calcium carbodiimide (R-3m, No. 166) by r²SCAN => computed energy gap 4.0 eV
rock-salt CsCl (Fm-3m) by GGA-PBEsol => computed energy gap 4.9 eV [experimental value: CsCl (Pm-3m): band gap = 8.0 eV]
Mo3Nb (Fm-3m, No. 225) by RPBE => computed energy gap 0.0 eV
TaRu2Al (P4/mmm) by BLYP => computed energy gap 0.0 eV